{"formula": "clean TiN (100) facet", "case": "bis(cyclopentadienyl)dihydridomolybdenum adsorbed on a full inhibitor layer of aniline (bound by aniline → C6H6N* + ½ H2; 4.5 per nm²), surface cell area 1.78 nm², p = 10 Pa", "xc": "transition-state theory on r2SCAN+rVV10", "remark": "not checked against measurements; its electronic state is in doubt; with estimated vibrations", "log10 of the equilibrium site occupancy (fraction of sites) by the intact molecule at 250 °C, neglecting reactions": -8.7}
{"formula": "clean Cu(111)", "case": "HfCl4 adsorbed on a full inhibitor layer of pyrrole (bound by pyrrole → C4H4N* + ½ H2; 4.0 per nm²), less one molecule per cell,, surface cell area 1.48 nm², p = 10 Pa", "xc": "transition-state theory on optB88-vdW//r2SCAN+rVV10", "remark": "not checked against measurements; the inhibitors move aside, over an unknown barrier; with estimated vibrations", "log10 of the equilibrium site occupancy (fraction of sites) by the intact molecule at 250 °C, neglecting reactions": 0.0}
{"formula": "amorphous Al2O3 with 7.2 OH per nm²", "case": "Mo(CO)6 adsorbed on a full inhibitor layer of benzenethiol (bound by PhSH + OH* → C6H5S* + H2O; 2.7 per nm²), 1.11 nm² cell, gas at 10 Pa", "xc": "transition-state theory on rev-vdW-DF2//r2SCAN+rVV10", "remark": "not checked against measurements; one patch of a glass that a learned potential made; the slab has a lower form; with estimated vibrations", "log10 of the equilibrium site occupancy (fraction of sites) by the intact molecule at 250 °C, neglecting reactions": -6.1}
{"formula": "dehydrated a-SiO2 (1.4 free OH nm⁻², strained and exposed Si)", "case": "AsH3 adsorbed, surface cell area 1.45 nm², p = 10 Pa", "xc": "transition-state theory on rev-vdW-DF2//r2SCAN+rVV10", "remark": "not checked against measurements; one patch of a glass that a learned potential made; the slab has a lower form", "log10 of the equilibrium site occupancy (fraction of sites) by the intact molecule at 250 °C, neglecting reactions": -8.5}
{"formula": "(0001) surface of β-Si3N4 with 6.0 OH and 6.0 NH groups per square nanometre", "case": "MoF6 adsorbed, surface cell area 1.50 nm², p = 10 Pa", "xc": "transition-state theory on r2SCAN+rVV10", "remark": "not checked against measurements; includes a surface proton's move; the slab has a lower form", "log10 of the equilibrium site occupancy (fraction of sites) by the intact molecule at 250 °C, neglecting reactions": -6.5}
{"formula": "clean W(110)", "case": "AlCl3 adsorbed on a full inhibitor layer of aniline (bound by aniline → C6H6N* + ½ H2; 2.0 per nm²), surface cell area 1.48 nm², p = 10 Pa", "xc": "transition-state theory on rev-vdW-DF2//r2SCAN+rVV10", "remark": "not checked against measurements; with estimated vibrations", "log10 of the equilibrium site occupancy (fraction of sites) by the intact molecule at 250 °C, neglecting reactions": 0.0}
{"formula": "clean Ru(0001)", "case": "methoxo(methyl)bis(methylcyclopentadienyl)hafnium adsorbed on a full inhibitor layer of butanal (bound by butanal → C4H7O* + ½ H2; 3.8 per nm²), surface cell area 1.57 nm², p = 10 Pa", "xc": "transition-state theory on rev-vdW-DF2//r2SCAN+rVV10", "remark": "not checked against measurements; with estimated vibrations", "log10 of the equilibrium site occupancy (fraction of sites) by the intact molecule at 250 °C, neglecting reactions": -9.0}
{"formula": "clean Mo(110)", "case": "MoOF4 adsorbed on a full inhibitor layer of (dimethylamino)trimethylsilane (bound by SiMe3(NMe2) → SiC5H14N* + ½ H2; 2.0 per nm²), less one molecule per cell,, surface cell area 1.54 nm², p = 10 Pa", "xc": "transition-state theory on optB88-vdW//r2SCAN+rVV10", "remark": "not checked against measurements; with estimated vibrations", "log10 of the equilibrium site occupancy (fraction of sites) by the intact molecule at 400 °C, neglecting reactions": 0.0}
{"formula": "amorphous HfO2 with 6.7 OH per nm²", "case": "tetrakis(dimethylamido)hafnium adsorbed, 1.19 nm² cell, gas at 10 Pa", "xc": "transition-state theory on HSE06-D3(BJ)//r2SCAN+rVV10", "remark": "not checked against measurements; includes a rearrangement of the surface; one patch of a glass that a learned potential made", "log10 of the equilibrium site occupancy (fraction of sites) by the intact molecule at 250 °C, neglecting reactions": -0.4}